elementary step CHC(C)O* + O* → CC(C)O* + OH* on Mo(111)
functional: harmonic transition-state theory on rev-vdW-DF2
remark: this method missed its lab check on barriers
200 °C forward rate constant per site at unit coverages, log10(k/s⁻¹): -5.1
300 °C forward rate constant per site at unit coverages, log10(k/s⁻¹): -1.9
400 °C forward rate constant per site at unit coverages, log10(k/s⁻¹): 0.4
log10 of the reverse rate coefficient in s⁻¹ per surface site at 300 °C, for unit coverages of the reacting species: 6.6

In-Ga-O in the amorphous phase (In:Ga at. ratio 1:2), Ga atom (bonded to 4 O; to 5 O without the defect; 3.95 Å from the defect) at an O vacancy holding one H (charge -1; as H on metal; the missing O was bonded to 2 In and 2 Ga; nearest metals Ga at 1.9 Å, Ga at 2.4 Å, In at 2.5 Å, In at 2.6 Å and In at 2.7 Å)
functional: r²SCAN
remark: such values missed their lab check; a learned potential made the glass; metals trap two of the electrons, and in HSE06 such forms are almost never as stable as charge +1
⁷¹Ga quadrupole coupling constant (C_Q): -25.6 MHz
EFG tensor asymmetry: 0.20

clean Ru(0001), reaction Si(nPr)Cl3 → SiC3H7* + Cl* + Cl* + Cl* (Si(nPr)Cl3 = trichloro(propyl)silane), simulation cell cross-section 1.01 nm²
functional: RPBE//r2SCAN+rVV10
remark: not checked against measurements
reaction energy before product desorption, relative to the separated reactants, with the surface annealed: -2.16 eV

wurtzite GaN with Sc on 8.33% of the cation sites, (0001) film at -1% biaxial strain, one quasi-random Ga44Sc4N48 cell, single domain
functional: r2SCAN+rVV10
clamped-ion contribution to the piezoelectric constant e33: -0.92 C/m2
e33^int: 1.75 C/m2
clamped-ion elastic constant C33: 452 GPa

amorphous hydrogenated silicon nitride (SiN:H) with 20 atomic percent hydrogen (simulation cell Si44N62H26), one H2O molecule, bottleneck of the migration path in one cell (ring of 9 Si, 9 N), centred 1.7 Å from the nearest unperturbed host atom, with a shortest contact of 1.36 Å between H and H
functional: PBE0-D3(BJ) on r2SCAN+rVV10 geometries
remark: not checked against measurements; the glass is a bond-switching model; for the intact gas, which may also react with the glass
permeation barrier (highest point on the lowest-barrier path through the glass, relative to the free gas): 0.22 eV
Ea for diffusion (highest transition state on the easiest route through the glass vs. the most stable site): 0.88 eV

non-crystalline InGaZnO4, In atom (with a share of the trapped electrons; neighbours O at 2.14, 2.18, 2.30 and 2.32 Å; nearest metal Ga at 2.61 Å; 1.52 Å from the defect) at an O vacancy holding one H (charge -1; as H on metal; the missing O was bonded to 1 In, 1 Ga and 1 Zn; nearest metals In at 1.5 Å, Ga at 1.6 Å, Ga at 2.6 Å, Ga at 3.5 Å and Ga at 3.6 Å)
functional: r²SCAN
remark: not checked against measurements; a learned potential made the glass; the structure isn't a minimum in HSE06; metals trap two of the electrons, and in HSE06 such forms are almost never as stable as charge +1; without the cell's charged background, about 0.2 eV higher per unit of positive charge; with the core hole its sign may differ
In 1s binding energy shift in the initial-state approximation, relative to the In mean in the pristine film: -0.04 eV
change in the atom's initial-state In 1s binding energy on introducing the defect: 0.19 eV

Si, As-vacancy complex (Vac_Si–As_Si), lowest-energy configuration for each charge state
functional: HSE06
remark: the spin is unsure; it may have changed its form
formation energy shift for q = -1 at EF = EV under -2% in-plane biaxial strain on (001), energetically preferred orientation: -669 meV
ΔE_form (-1% strain, uniaxial stress ∥ [110], q = -1, EF at VBM, most stable orientation): -303 meV

Pt3O4 [Pm-3n], r2SCAN structure
functional: HSE06 + Boltzmann transport with a constant mean free path
remark: not checked against measurements
transverse orbital magnetoresistance ratio averaged over three axes for field times mean free path of 100 T nm: 1.3 %
transverse orbital magnetoresistance ratio averaged over three axes for field times mean free path of 1000 T nm: 31 %
orbital LMR at B × MFP = 100 T nm (mean of three axes): 0.42 %
orbital LMR at B × MFP = 1000 T nm (mean of three axes): 5.4 %

H2/AlN(10-10) adsorption system with a bare substrate, molecularly adsorbed at 1.08 per nm²
functional: HSE06-D3//r2SCAN+rVV10
remark: not checked against measurements; at best metastable, as a reacted form is lower in r2SCAN+rVV10
adsorption energy E_ads (negative = exothermic): -0.32 eV

C2H6 on O-capped TiN(111), one full O layer on the next layer's N sites, molecularly adsorbed at 1.08 per nm²
functional: r2SCAN+rVV10
remark: not checked against measurements; an idealized termination
adsorption energy E_ads (negative = exothermic): -0.21 eV

symmetric tilt boundary on the (11-23) plane of hcp hafnium, rotation axis [1-100]
functional: r2SCAN + Landauer transport
remark: this method missed its lab check
RA product: 3.80 fΩ m²
1 − T̄ (T̄ = mean electron transmission probability): 67.4 %
ballistic Landauer conductance per unit area: 0.1774 ×10¹⁵ S/m²

the reaction CH3C(CH3)NH* → CH3C(CH3)N* + H* on N-terminated ε-TaN(10-11)
functional: optB88-vdW//rev-vdW-DF2
remark: not checked against measurements
reaction energy with each species adsorbed separately: -0.46 eV

beta-Si3N4 [P6_3/m, hexagonal], silicon–nitrogen divacancy (Vac_Si–Vac_N), 3-fold Si-coordinated N site, mean distance 1.73 Å, total magnetic moment 2 μB for q = +1 and 1 μB for q = 0
functional: r²SCAN
remark: such barriers missed their lab check, and real ones can be far lower
hole capture barrier Eb (classical, CCD, initial charge state q = 0): 0.01 eV
hole capture barrier from Marcus theory (initial charge state 0): 0.02 eV

oxygen vacancy in amorphous Ga2O3
functional: HSE06
remark: a learned potential made the glass; not checked against measurements
σ(Em) for long-range migration from the deepest site, over samples, q = +2: 0.24 eV

Al on the Zr sublattice paired with a missing O atom at the 180° ferroelectric domain wall on (100) in polar orthorhombic (Pca2₁) ZrO2, wall conserving the tetragonal pattern and polar-layer registry, q = +1 complex involving a 3-coordinate O site, at (0, 0, 0) and (0.25, -0.25, 0.25) in the paraelectric parent cell, one per 51 Å² of wall
functional: PBEsol on r2SCAN+rVV10 geometries
remark: not checked against measurements; the defect partly reverses its neighbours; the wall slides freely from some places; the fixed cell favours places midway through a step; uncorrected for its images' field, which can attract the wall
Eb to the domain wall (positive if attractive): 0.184 eV

a shorted capacitor of polar (Pca21) Hf0.5Zr0.5O2 (001) between W(110) electrodes, 8 cation planes thick, ordered alloy, bcc W strained to fit the film, single domain, polarization counted from cubic fluorite, with Si in place of all the outermost cations at its top interface
functional: PBEsol on r2SCAN+rVV10 geometries
remark: not checked against measurements; an interface reacted; such voltages were far off in lab checks, mostly with the wrong sign
(φn^top − φn^bottom)/e at zero displacement field: -0.27 V